Compound & Space group & System & Method & Density of states within about 0.4 eV of the Fermi level [states/eV per atom] \\
\hline
Ti₃NbN₄ & Pm3̄m, #221 & - & AM05 & 0.440 \\
Ni₅SiAs & P4/mmm, #123 & - & HSE06 & 0.377 \\
molybdenum monoboride & C2/c, #15 & point defect Co_Mo, 1 out of 14 & HSE06 & 0.334 \\
Ba₃Sc₂ZrO₉ & P3̄m1, #164 & point defect Lu_Sc, 1 out of 4 & HSE06 & 0.643 \\
La₂AgCu₃As₄ & P4̄m2, #115 & neutral point defect V_As (site 3 of 3), 30 atoms/cell & r²SCAN+D3(BJ)-ATM & 0.268 \\
AgAl₆ & I4/mmm, #139 & neutral point defect V_Al (site 3 of 3), 35 atoms/cell & MS-PBEl & 0.339 \\
Sc₃Cu₂Ga₉ & Immm, #71 & neutral point defect Cuᵢ, 42 atoms/cell & HISS & 0.247 \\
Sr₅Pd₂Ag & Fmmm, #69 & neutral point defect V_Sr (4-fold site), 32 atoms/cell & r2SCAN & 0.588 \\
BaCaZn₂Ga₂ & P3̄m1, #164 & point defect Tl_Ga, 1 out of 8 & r2SCAN & 0.448 \\
Ca2RhPt3 & R-3m & - & MGGAC & 0.493 \\
Ca₃PdGa₃Ge₂ & P31m, #157 & point defect Al_Ge, 1 out of 6 & r2SCAN & 0.360 \\
NbWSi₃C₅ & P3m1, #156 & point defect P_C (site 4 of 5), 1 out of 20 & optB86b-vdW & 0.347 \\